Computed values

MEAM (force field) gives MnFe3 (P4/mmm) an energy relative to the P2/m structure of 7.93 meV/atom.
DFT-PBEsol gives ordered BaZr0.5Hf0.5O3 (P4/mmm, no. 123) (remark: doubtful) a hole mass (harmonic mean over directions) of 1.208 m_e.
r2SCAN50 predicts that ordered In0.125Ga0.875Te0.375Se0.625 (P3m1, no. 156) (-1.5% (0001) biaxial strain) has a calculated band gap of 3.10 eV.
DFT-r2SCAN predicts that cubic perovskite BaZrO3 (-2% (110) biaxial strain) has a density of 6.343 g/cm³, a mean distance to the nearest neighbour of 2.245 Å, a shortest distance from Zr to its first shell of neighbours of 2.061 Å, a longest distance from Zr to its first shell of neighbours of 2.096 Å and a strain normal to the (110) plane of 1.371 %. Experiment gives unstrained BaZrO3 (cubic, Pm-3m) a density of 6.26 g/cm³ (theoretical (X-ray) density).
DFT-PBEsol gives ordered Ta0.5Nb0.5Co2 (P6_3mc, no. 186) (ferromagnetic) an energy of formation of -0.23 eV per atom.
DFT-PBEsol predicts that HfZrSnO6 (P3m1, no. 156) has an energy of formation of -2.89 eV per atom.
DFT-HSE06 predicts that V2IrCo (R-3m, no. 166) (remark: not the ground state) has a calculated band gap of 0.00 eV.
DFT-PBEsol gives NiZrGeAs (P4/nmm, no. 129) (+2.25% shear deformation between [110] and [001]) a mean distance to the nearest neighbour of 2.524 Å, a shortest distance from Ge to its first shell of neighbours of 2.621 Å and a longest distance from Ge to its first shell of neighbours of 2.887 Å.
DFT-PBEsol predicts that Hf6CoSe2 (P-62m, no. 189) (under uniaxial strain of +0.8% in the [1-100] direction) has a volume of 18.3 Å³ per atom.
DFT-PBEsol gives Fr2PtF6 (Fm-3m) a median energy of the optical transitions of 11.38 eV.
DFT (LDA) predicts that CdTeO4 (Pmn2_1, no. 31) (remark: doubtful: it includes the strain energy of another functional's geometry) has an energy of formation of -1.14 eV per atom.
SevenNet-l3i5 (machine-learned potential) gives MgSc2SnO6 (R3, no. 146) a bulk modulus of 155 GPa.
DFT-HSE06 gives TaPd6Al (P4/mmm, no. 123) (under uniaxial strain of -1% in the [001] direction) a density of states within about 0.2 eV of the Fermi level of 0.115 states/eV per atom.
DFT (LDA) predicts that ZnSnGeO5 (C2/c, no. 15) (remark: doubtful: it includes the strain energy of another functional's geometry) has an energy of formation of -1.89 eV per atom.
r2SCAN+D3(BJ) gives C6H18N8O6S2 (P-1, no. 2) a bulk modulus of 23 GPa.
DFT-PBEsol predicts that CaLaY2Te4 (Imma, no. 74) (ordered Imma structure with 62% unlike-atom pairs) has a volume of 29.9 Å³ per atom.